DFT results

According to RPBE, a freestanding sheet of Zr4TeS3Se4 (remark: doubtful) has an electron affinity of 5.06 eV.
According to HSE06, the (010) surface of In2GaAsSb2 (space group Imm2) (slab thickness = 6.7 Å) has an electron affinity of 4.38 eV.
According to PBE, the (11-20) surface of zinc silicon nitride (space group R3m) (slab thickness = 6.1 Å) has an electron affinity of 4.16 eV.
At the PBE level, the (110) surface of pyrite-type copper diselenide (slab thickness = 4.4 Å) shows an electron affinity of 5.13 eV.
At the PBE level, the (110) surface of Ge (space group Ia-3) (4.9 Å film, hydrogen-capped) shows an electron affinity of 3.39 eV.
According to PBE, the (11-20) surface of CSi7 (space group P3m1) (slab thickness = 9.1 Å) has an electron affinity of 4.47 eV.
According to PBEsol, the (11-20) surface of MgZn2Se3 (space group P3m1) (4.1 Å film) has an electron affinity of 3.44 eV.
According to HSE06, the (010) surface of Mg3ZnO4 (space group C2/m) (6.0 Å film) has an electron affinity of 2.81 eV.
At the WC level, the (11-20) surface of CuPt-ordered InAlP2 (space group R3m) (slab thickness = 10.1 Å) shows an electron affinity of 4.53 eV.
According to PBE, a freestanding sheet of Sb2Se2Te has an electron affinity of 4.78 eV.
At the PBEsol level, the (11-20) surface of HgMg3S2Te2 (space group P3m1) (slab thickness = 6.5 Å) shows an electron affinity of 3.48 eV.
At the HSE06 level, a freestanding sheet of As2Sb2SeTe5 (space group Pm) (thickness of 2 layers) (remark: doubtful) shows an electron affinity of 4.04 eV.
At the LDA level, the (11-20) surface of Ge4Si3C (space group P3m1) (slab thickness = 9.4 Å) shows an electron affinity of 4.77 eV.
At the HSE06@PBE level, the (010) surface of GeSi2N4 (space group P21/m) (7.5 Å film) shows an electron affinity of 4.62 eV.
According to PBE+D3(BJ), a sheet of In2TeSe (space group Cm) (2 layers) (remark: doubtful) has an electron affinity of 4.31 eV.
According to PBE+D3(BJ), the (110) surface of rutile-type silicon(IV) oxide (slab thickness = 14.8 Å) has an electron affinity of 3.91 eV. Experimentally, SiO2 (amorphous) has an electron affinity of 0.9 eV (300 K, approximate).